Simulation summary

(001)-oriented gadolinium indate surface (Pnma, orthorhombic), 8.3 Å film by SevenNet-0+D3(BJ) (machine-learned potential) → surface energy per unit area 1.5 J m-2
(010)-oriented Ba<sub>2</sub>InPPb surface (P2<sub>1</sub>/m, monoclinic), 4.7 Å film by r2SCAN+SOC (remark: doubtful: it includes the strain energy of another functional's geometry) → surface energy per unit area 0.5 J m-2
(010)-oriented ordered Si<sub>0.5</sub>Ge<sub>0.5</sub>O<sub>2</sub> surface (Cmmm, orthorhombic), 12.3 Å film by PBEsol+D3 (remark: doubtful: it includes the strain energy of another functional's geometry) → surface energy per unit area 1.4 J m-2
(101)-oriented AgSr<sub>5</sub>Zn<sub>4</sub> surface (P4/mmm, tetragonal), 11.2 Å film by PBEsol → surface energy per unit area 0.8 J m-2
(110)-oriented Cu<sub>2</sub>Ti<sub>3</sub> surface (I4/mmm, tetragonal), 8.7 Å film by LDA (remark: doubtful: it includes the strain energy of another functional's geometry) → surface energy per unit area 2.0 J m-2
(0001)-oriented InMg<sub>2</sub>Ru surface (P6<sub>3</sub>/mmc, hexagonal), 16.7 Å film by r2SCAN → surface energy per unit area 1.0 J m-2
Y2CuGa (P4/mmm), (110) surface, 9.7 Å film by r2SCAN+SOC → surface energy per unit area 1.1 J m-2
(110)-oriented C<sub>3</sub>Ti<sub>2</sub>Zr surface (I4/mmm, tetragonal), 6.7 Å film by BEEF-vdW (remark: doubtful: it includes the strain energy of another functional's geometry) → surface energy per unit area 1.6 J m-2